{"compound": "PdNb₂S₆", "system": "2D sheet", "method": "r2SCAN meta-GGA", "density of states N(E) averaged over approximately EF ± 0.2 eV [states/eV per atom]": 0.135}
{"compound": "orthorhombic CaMnSbBr", "space_group": "Pmm2", "method": "DFT (PBEsol)", "remark": "not the ground state; doubtful", "density of states N(E) averaged over approximately EF ± 0.2 eV [states/eV per atom]": 0.232, "spin polarization near the Fermi level [%]": -40.79}
{"compound": "rhombohedral V₂CN", "space_group": "R3̄m", "system": "keeping the Ti₂CN lattice", "method": "DFT (PBE)", "density of states N(E) averaged over approximately EF ± 0.2 eV [states/eV per atom]": 0.603, "avg. Fermi velocity vF [10⁵ m/s]": 3.327}
{"compound": "orthorhombic V₂W₂CN₃", "space_group": "Pmm2", "system": "(001) plane strained biaxially by +2%, remaining dimensions unchanged", "method": "optB88-vdW", "density of states N(E) averaged over approximately EF ± 0.2 eV [states/eV per atom]": 0.331, "total energy per atom referenced to zero strain [meV per atom]": 20.14, "mean in-plane normal stress in the tension-positive convention [GPa]": 16.09}
{"compound": "monoclinic TaPtS₄", "space_group": "C2/m", "system": "keeping the TaPtSe₄ lattice", "method": "PBE+D3(BJ)", "density of states N(E) averaged over approximately EF ± 0.2 eV [states/eV per atom]": 0.546}
{"compound": "MnP-type cobalt monophosphide", "method": "DFT (PBE)", "density of states N(E) averaged over approximately EF ± 0.2 eV [states/eV per atom]": 0.518}
{"compound": "trigonal Sn₃Ge₄C", "space_group": "P3m1", "method": "revPBE", "remark": "doubtful", "density of states N(E) averaged over approximately EF ± 0.2 eV [states/eV per atom]": 0.120}
{"compound": "monoclinic Ag₃In₃GaSb", "space_group": "Pm", "system": "keeping the Ag₃In₃SnSb lattice", "method": "LAK", "density of states N(E) averaged over approximately EF ± 0.2 eV [states/eV per atom]": 0.301}
{"compound": "tetragonal PdZrP₂", "space_group": "P4/nmm", "method": "r2SCAN meta-GGA", "density of states N(E) averaged over approximately EF ± 0.2 eV [states/eV per atom]": 0.496}
{"compound": "Hf3ZrN2", "space_group": "Amm2", "method": "DFT (PBE)", "density of states N(E) averaged over approximately EF ± 0.2 eV [states/eV per atom]": 0.430}
{"compound": "alpha-tantalum metal", "system": "P = 4 GPa", "method": "PBEsol+SOC", "density of states N(E) averaged over approximately EF ± 0.2 eV [states/eV per atom]": 1.349, "avg. Fermi velocity vF [10⁵ m/s]": 6.046}
{"compound": "hexagonal HfZr", "space_group": "P6̄m2", "system": "(0001) plane strained biaxially by +3%, remaining dimensions unchanged", "method": "DFT (PBEsol)", "density of states N(E) averaged over approximately EF ± 0.2 eV [states/eV per atom]": 0.912, "avg. Fermi velocity vF [10⁵ m/s]": 3.179, "total energy per atom referenced to zero strain [meV per atom]": 27.85, "mean in-plane normal stress in the tension-positive convention [GPa]": 6.394}
{"compound": "NbMoCSi", "space_group": "P3m1", "method": "DFT (PBEsol)", "density of states N(E) averaged over approximately EF ± 0.2 eV [states/eV per atom]": 0.699, "avg. Fermi velocity vF [10⁵ m/s]": 2.752, "isotropically averaged Drude plasma energy [eV]": 3.651, "Drude ħω_p (ab-plane component) [eV]": 3.592, "Drude plasma frequency for light polarized along c [eV]": 3.766, "⟨ρλ⟩ (orientational average) [10⁻¹⁶ Ω m²]": 11.97}
{"compound": "orthorhombic NbMo₂Si₆", "space_group": "C222", "method": "DFT (PBE)", "density of states N(E) averaged over approximately EF ± 0.2 eV [states/eV per atom]": 0.295}
{"compound": "trigonal RuAl₂", "space_group": "P3̄m1", "method": "rVV10", "density of states N(E) averaged over approximately EF ± 0.2 eV [states/eV per atom]": 0.628, "avg. Fermi velocity vF [10⁵ m/s]": 4.940}
{"compound": "tetragonal YCoGa₅", "space_group": "P4/mmm", "method": "DFT-LDA", "density of states N(E) averaged over approximately EF ± 0.2 eV [states/eV per atom]": 0.301}
{"compound": "hexagonal WPBr", "space_group": "P6̄m2", "method": "DFT-LDA", "density of states N(E) averaged over approximately EF ± 0.2 eV [states/eV per atom]": 0.819}
{"compound": "hexagonal MoReS₄", "space_group": "P6̄m2", "system": "P = 6 GPa", "method": "vdW-DF-C09", "density of states N(E) averaged over approximately EF ± 0.2 eV [states/eV per atom]": 0.464}
{"compound": "orthorhombic TaMo", "space_group": "Cmmm", "method": "DFT (PBEsol)", "density of states N(E) averaged over approximately EF ± 0.2 eV [states/eV per atom]": 0.678, "avg. Fermi velocity vF [10⁵ m/s]": 6.867}
{"compound": "Au2CuIn", "space_group": "Pmmm", "method": "DFT (PBEsol)", "density of states N(E) averaged over approximately EF ± 0.2 eV [states/eV per atom]": 0.293, "avg. Fermi velocity vF [10⁵ m/s]": 11.19}
{"compound": "PdPtS2", "space_group": "R3m", "method": "r2SCAN+rVV10", "density of states N(E) averaged over approximately EF ± 0.2 eV [states/eV per atom]": 0.507, "avg. Fermi velocity vF [10⁵ m/s]": 6.042}
{"compound": "NbNi4", "space_group": "I4/m", "method": "r2SCAN meta-GGA", "density of states N(E) averaged over approximately EF ± 0.2 eV [states/eV per atom]": 1.039}
{"compound": "trigonal InAuPdSn", "space_group": "P3m1", "method": "DFT (PBE)", "density of states N(E) averaged over approximately EF ± 0.2 eV [states/eV per atom]": 0.502, "avg. Fermi velocity vF [10⁵ m/s]": 8.001}
{"compound": "Sn4Ge3Si3", "space_group": "Imm2", "system": "-0.75% uniaxial strain along [001]", "method": "r2SCAN meta-GGA", "remark": "doubtful", "density of states N(E) averaged over approximately EF ± 0.2 eV [states/eV per atom]": 0.044}